Calculated properties

Compound & Symmetry & Functional & Volume per atom [Å³/atom] \\
\hline
inverse spinel nickel cobalt oxide & Imma & r2SCAN+U & 10 \\